Calculated properties

At the RPBE//rev-vdW-DF2 level, the reaction cyclo[C(CH3)CH2CH2CHCH]* → MeCpH* + H* on Hf/N-terminated HfN(100) (MeCpH: 1-methylcyclopentadiene) (remark: not checked against measurements) shows an energy of reaction with all species adsorbed separately of 0.03 eV.
At the harmonic transition-state theory on optB88-vdW//rev-vdW-DF2 level, the reaction Si(CH3)(N(CH3)2)* → N(CH3)2* + SiCH3* on W(110) (remark: the same calculation in rev-vdW-DF2 missed its lab check on barriers) shows a log10(k_f/s⁻¹) at 200 °C of 6.0, a log10(k_f/s⁻¹) at 300 °C of 7.3, a log10(k_f/s⁻¹) at 400 °C of 8.3 and a log10 of the reverse rate constant in s⁻¹ at 300 °C, per site at unit coverages of 1.8.
At the rev-vdW-DF2//r²SCAN+rVV10 level, the ligand transfer O* + PF5 → O-PF4* + F*, which hands F to a top Si atom (originally bonded to 4 O) on a-SiO₂, 1.4 free OH per square nanometre (1.45 nm² surface cell) (remark: not checked against measurements; one patch of a glass that a learned potential made; the site is in a strained three-membered ring; the surface is metastable, as it has a lower form) shows a ΔE‡ relative to the adsorbed state of 0.43 eV, a transition-state energy vs. reactants at infinite separation of -0.01 eV and an overall energy barrier (largest energy rise from any state to any later state) of 0.43 eV.
According to r²SCAN+rVV10, monolayer HfSe2 on a polar monolayer of α-In2Se3-type Ga2Se3 (1×1 on 1×1 cells, the polar layer strained to fit, as the polar layer's dipole switches from away from HfSe2 to toward it) (remark: not checked against measurements; rough, as the gap is nearly or fully closed) has a change in the electrostatic potential jump across the slab (upper minus lower vacuum) of 2.538 V.
At the r²SCAN molecular dynamics level, one impact of a neutral 25 eV Xe atom on Cl-terminated Si(100)-(2×1) (one Cl per dimer atom) (incident along the surface normal, aim point 0.1 Å from the topmost Si, trajectory 0.75 Å from Cl (1.9 Å above the top) and 0.10 Å from a top Si, T = 0 K, depth measured down from the topmost host atom (negative above)) (remark: one trajectory, not a mean) shows an increase in potential energy at t = 621.2 fs of 8.57 eV.
At the r²SCAN level, gallium monophosphide (F-43m, no. 216) (sheared along [1-10] on (111), cell otherwise free to relax) shows a separation of the gallium–phosphorus neighbours most extended by the load when sheared to 38.5% strain of 2.483 Å.
According to PBEsol, a B adatom on Hf(0001) (remark: the same calculation in r2SCAN+rVV10 missed its lab check on barriers) has a lowest hopping diffusion barrier of 0.520 eV.
At the r²SCAN + one-dimensional multiphonon theory with HSE06 coupling level, a H–Ca defect pair (Hᵢ–Ca_Al) in w-aluminium nitride (net spin moment: 0 μB for charge 0, 1 μB for charge -1, metastable defect configuration for charge -1) (remark: one charge is never the lowest (negative U); one vibration describes it poorly; from an extrapolated curve; such values missed their lab check badly, and real capture can be far faster) shows an electron capture cross-section σ_n at 300 K via direct multiphonon emission, defect charge q = 0 before capture of 3.2e-23 cm².
At the r²SCAN+rVV10 level, the reaction Si-O + NH3 → Si-NH2 + H-O of one molecule with one Si-O bond in amorphous Si₄₄O₆₆ (SiOₓ, x = 1.5) (at one 1.64 Å bond picked for a low transition state, with the attacked Si bonded to 3 O and 1 Si, and the leaving O to 2 Si at an angle of 141° to the bond, in the product) (remark: the glass is a bond-switching model) shows a leaving-group distance d(Si–O_lg) at the attacked Si of 2.69 Å, a distance of the molecule's nitrogen atom from the attacked silicon atom of 1.75 Å, a distance between the N of the molecule and the transferred H of 1.59 Å and an O···H distance (leaving atom to transferred atom) of 1.02 Å.
At the LAK on r²SCAN geometries level, an O atom (neighbours In at 2.13 Å (which has 5 O), In at 2.15 Å (6 O), In at 2.25 Å (5 O), In at 2.35 Å (6 O); 2.44 Å from the defect) at an O vacancy holding one H (charge +1; as H on metal; the missing O was bonded to 4 In; nearest metals In at 2.3 Å, In at 2.4 Å, In at 2.5 Å, In at 2.6 Å and In at 3.5 Å) in amorphous In₂O₃ (remark: such values missed their lab check; a learned potential made the glass) shows an electric quadrupole coupling constant C_Q of the O-17 nucleus of 2.26 MHz and a quadrupolar asymmetry parameter η_Q of 0.65.
According to r²SCAN molecular dynamics, one impact of a neutral 5 eV H atom on reconstructed β-Si₃N₄(0001) without any termination (normal impact, in-plane distance from the aim point 1.78 Å for N (depth 0.8 Å) and 0.46 Å for Si (depth 1.9 Å), sample at 0 K, depths referenced to the topmost host atom, negative outward) (remark: one trajectory, not a mean) has an E_kin of the slab at 12.6 fs of 0.32 eV, an E_kin of the slab at 14.8 fs of 0.26 eV, an E_kin of the slab at 16.9 fs of 0.20 eV, an E_kin of the slab at 19 fs of 0.17 eV, an E_kin of the slab at 23.3 fs of 0.19 eV and an E_kin of the slab at 25.4 fs of 0.22 eV.
At the r²SCAN level, a Zn atom (with a share of the trapped electrons; neighbours O at 1.94, 2.11 and 2.26 Å; nearest metal Zn at 2.37 Å; 3.62 Å from the defect) at interstitial H (charge -1; as a hydroxyl; nearest metals Ga at 2.3 Å, Zn at 2.4 Å, Ga at 2.6 Å, Ga at 2.7 Å and Zn at 2.8 Å) in amorphous ternary oxide containing gallium and zinc in a mole ratio of 1 to 2 (remark: a learned potential made the glass; it may ionize in a larger cell; metals trap two of the electrons, and in HSE06 such forms are almost never as stable as charge +1) shows a sphere-projected s population difference for the same atom (defective minus defect-free) of 0.13.
According to r²SCAN molecular dynamics, the recoil ejection of MoCl5 from the surface of Cl-modified monolayer MoS₂ (8.6 Cl/nm²) (1.24 eV center-of-mass recoil of MoCl₅ along the outward normal, with its Mo atom 1.66 Å below the highest atom and 1 Mo-S bond to the substrate, cell area 1.40 nm², T = 0 K, one trajectory) has a MoCl₅ displacement along the outward normal at t = 810.12 fs of 3.51 Å and a MoCl₅ displacement along the outward normal at t = 958.75 fs of 4.00 Å.
According to DD-PBE0 on HSE06 geometries, vanadium (V, which isn't a vacancy) on Si's site next to interstitial H in 4H-SiC (P63mc) (4H polytype, charge 0, spin 1, on the quasi-cubic site of Si, about Cs symmetry, nucleus: Si with 4 C at 1.84 to 1.89 Å, 3.12 Å from the atom with the most spin, mean of 2 alike) (remark: the isotropic part lacks core polarization) has a ²⁹Si Fermi contact term of -6.25 MHz and a b(²⁹Si) (A∥ = a + 2b) of -0.61 MHz.
According to HSE06, a vacancy–S defect pair (VO–SO) in β-gallium sesquioxide (C2/m, no. 12) (charge-state-specific ground-state geometry) (remark: not checked against measurements) has a formation energy change ΔE_form of the defect in charge state 0 for a -1.5% hydrostatic change in cell volume of 115 meV, a formation energy change ΔE_form of the defect in charge state 0 for a +1.5% hydrostatic change in cell volume of -120 meV, a ΔE_form (-2% biaxial strain, (001) plane, q = 0) of -11 meV, a ΔE_form (+2% biaxial strain, (001) plane, q = 0) of -29 meV, a change in defect formation energy at -1% strain under uniaxial stress along [100], charge state 0 of 24 meV and a change in defect formation energy at +1% strain under uniaxial stress along [100], charge state 0 of -32 meV.
According to DD-RSH-CAM, a Rh substitutional on Zn (RhZn) in ordered Mg₀.₅Zn₀.₅O (Pmc2₁, no. 26) (ordered phase of the alloy) has a distance between Rh and its nearest neighbor O in the +3 charge state of 1.79 Å, a Δr(Rh) from the lattice site, q = +3 of 0.31 Å, a distance between Rh and its nearest neighbor O in the +2 charge state of 1.88 Å, a Δr(Rh) from the lattice site, q = +2 of 0.31 Å, a distance between Rh and its nearest neighbor O in the +1 charge state of 2.03 Å and a Δr(Rh) from the lattice site, q = +1 of 0.28 Å.
According to r²SCAN+rVV10, one N2 molecule in a-As₂Se₃ (at rest in the lowest-energy site of one cell, centered 2.84 Å from the nearest atom of the pristine glass, shortest contact N–Se 3.15 Å) (remark: a learned potential made the glass) has a QTAIM charge of the molecule of -0.06 e, a bond distance within the molecule of 1.113 Å, a largest atomic displacement u_max (glass atoms only) of 0.43 Å and a glass deformation energy E_def of 0.10 eV.
At the DD-r²SCAN level, a substitutional Pd impurity (PdC) in carbon (Fd-3m, no. 227) (total magnetic moment 2 μB for q = 0 and 3 μB for q = -1) (remark: the spin is unsure; such values missed their lab check) shows an emission bandwidth at 0 K for electron capture by a center of charge 0 of 0.20 eV and an emission FWHM at 0 K for hole capture in charge state -1 of 0.22 eV.
According to PBEsol ΔSCF on r²SCAN+rVV10 geometries, a C atom (bonded to 3 H and C; one of 3 alike) of intact adsorbed GaEt3 on bare cubic TaN(100), distorted (coverage 0.65 per nm²) (remark: its lab check passed, but had no case like this; the thin slab distorts; the surface is metastable, as it has a lower form; the slab is probably too thin, so it may be 0.4 eV off) has a C 1s binding energy (referenced to the Fermi level, calibrated to one measured line) of 285.32 eV.
According to r²SCAN+rVV10 on rescaled rev-vdW-DF2 geometries, substitutional Pd at the Nb site 1.2 Å below the Si-terminated NbSi₂(10-12) surface (remark: the same calculation in rev-vdW-DF2 missed its lab check on pure metals) has an E_sub (Pd replacing Nb, solid Pd and Nb as references) of 0.67 eV and a ΔE_seg (this site minus the equivalent site at 4.1 Å depth) of -1.31 eV.
According to HSE06, a threefold-coordinated Si with two O and one Si neighbours and an unpaired dangling bond, near the SiO₂/Si(110) interface (1.4 Å into the amorphous SiO2 from interface 1, total charge 0, reaction: Si-H + NH3 → Si-NH2 + H2) (remark: one path at one site in one model; an end point may not be fully relaxed; the path dips below its start; not checked against measurements) has an energy difference between final and initial states, E_f − E_i of -1.18 eV.
According to r²SCAN ΔSCF on r²SCAN+rVV10 geometries, a surface N atom (bonded to 2 H and Hf, and to N of the adsorbate; 1.1 Å above the adsorbate-free surface's top heavy atom) beside reacted NF3 (split into F2N (on N) and F (on Hf)) on amino-functionalized (001) facet of monoclinic-phase HfO₂, carrying 3.8 NH₂ bridges and 3.8 OH bridges per nm² (surface concentration Γ = 0.95 nm⁻²) (remark: its lab check passed, but had no case like this; the surface is metastable, as it has a lower form; other products may be lower) has an E_B(N 1s) (adsorbate-free surface E_vac = 0, calibrated to one experimental line) of 406.17 eV.
According to RPBE//r²SCAN+rVV10, the etch step Cl2(g) → Cl (on 1 O and 1 Zn) + Cl (on 2 Zn), with the surface's Zn-O formed, and Zn-O parted (Cl2 breaking its Cl-Cl bond) on clean w-ZnO(10-10) (1.34 nm² surface cell) (remark: not checked against measurements) has a binding energy of the reactant to the surface (negative if bound) of -0.27 eV and a reaction energy from separated reactants to product of -0.58 eV.
According to binary-encounter-Bethe (BEB) theory on G0W0 levels//ωB97X-D3(BJ), gaseous CoH(cod) (name: (1,5-cyclooctadiene)hydridocobalt) (remark: not checked against measurements; a ground state's spin is unsure) has a Maxwellian-averaged ionization rate coefficient at an electron temperature of 2 eV of 1.2e-15 m³/s, a Maxwellian-averaged ionization rate coefficient at an electron temperature of 3 eV of 7e-15 m³/s, a Maxwellian-averaged ionization rate coefficient at an electron temperature of 5 eV of 3.8e-14 m³/s and a Maxwellian-averaged ionization rate coefficient at an electron temperature of 10 eV of 1.8e-13 m³/s.
At the PBEsol ΔSCF on r²SCAN+rVV10 geometries level, a C atom (bonded to 3 H and C) of intact adsorbed butanal on hydroxylated anatase TiO₂(001) slab with 4.7 terminally bound OH per nm² of surface (surface concentration Γ = 0.78 nm⁻²) (remark: not checked against measurements; the real surface's full reconstruction is left out; at best metastable, as a reacted form is lower; a bond of the surface opens) shows a core-level C 1s binding-energy shift (relative to C bonded to 3 H and C in gaseous butanal) of -0.36 eV.
At the RPBE on r²SCAN geometries level, an extra V atom in amorphous W50Si20N30 (relaxed from the largest voids, mean over sites) (remark: not checked against measurements; a learned potential made the glass; the glass settled further at some sites) shows a solution energy with respect to elemental bulk V of -0.71 eV.
According to PBEsol, the band of the S-H stretch of weakly hydrogen-bonded SH bonded to Ge (the higher in wavenumber of 2 such; one mode per cell) at the reacting site after the step S-H* + Hf(NMe2)4 → S-Hf(NMe2)3* + HNMe2 on Ge(100)-(2×1) with coadsorbed SH and H (one pair per dimer, all SH along one edge of the dimer row) (cell area 1.3 nm²) (remark: the product may have lower forms) has a d_avg of the bonds involved in the stretching mode of 1.367 Å.
According to HSE06, a N substitutional on O (NO) in zircon (ZrSiO₄) (net spin moment: 2 μB for charge +3, 1 μB for charge +2, metastable defect configuration for charge +2) (remark: one charge is never the lowest (negative U); the same atoms are lower as another defect; such values missed their lab check) has an emission bandwidth at 0 K for electron capture by a center of charge +3 of 0.63 eV.
At the r²SCAN level, a Ga atom (with a share of the trapped electrons; neighbours O at 1.96, 1.96 and 1.96 Å; nearest metal In at 2.67 Å; 1.53 Å from the defect) at an O vacancy with one H 2.0 Å away (charge -1; as H on metal; the missing O was bonded to 1 In and 2 Ga; the metals nearest to the vacant site are Ga at 1.5 Å, In at 1.6 Å, Ga at 2.3 Å, Ga at 3.3 Å and Zn at 3.6 Å) in a-InGaZnO (In:Ga:Zn = 1:4:1) (remark: not checked against measurements; a learned potential made the glass; metals trap two of the electrons, and in HSE06 such forms are almost never as stable as charge +1; without the cell's charged background, about 0.2 eV higher per unit of positive charge; with the core hole its sign may differ) shows an initial-state Ga 1s core-level binding energy shift relative to the Ga average in the defect-free film of 0.70 eV and an initial-state chemical shift of the Ga 1s XPS binding energy from the same atom's defect-free value of -0.01 eV.
At the r²SCAN on HSE06 geometries level, a P–Ca defect pair (PN–CaGa) in wurtzite gallium mononitride (charge 0, spin 1/2, about C3v symmetry, nucleus: N with 4 Ga at 1.95 to 1.97 Å, 3.13 Å from the atom with the most spin, mean of 3 alike) (remark: in a test radical the isotropic part was over 25% off the all-electron value) shows an a_iso(¹⁴N) of 8.57 MHz and a nitrogen-14 anisotropic hyperfine parameter (A∥ − a)/2 of 3.52 MHz.
At the PBEsol level, the band of the O-H stretch of weakly hydrogen-bonded OH bonded to Ga and W (one mode per cell) at the reacting site before the step O-H* + O-WF5* → (O)2WF4* + HF (earlier: WF6 binds at O-H and loses F as HF) on a-InGaZnO₄ (6.9 OH/nm²) (cell area 1.2 nm²) (remark: not checked against measurements; one small patch, and a learned potential made the glass) shows an IR band intensity per simulation cell (electric field along the surface normal) of 19 km/mol.
At the r²SCAN+rVV10 level, non-polar orthorhombic (Pbcn) Hf0.75Zr0.25O2 with Ca on 3.12% of the cation sites and compensating vacancies on 1.56% of the O sites (stress-free, one quasi-random Hf23Zr8CaO63 cell) shows a volume per cation site of 36.39 Å3.